{"formula": "orthorhombic Ir2PdHgO6", "sg": "Cmmm", "xc": "r2SCAN", "per-atom electron population of the occupied O(2p) states": 4.9, "oxygen 2p band centre (filled states only, Fermi level at zero) [eV]": -4.88}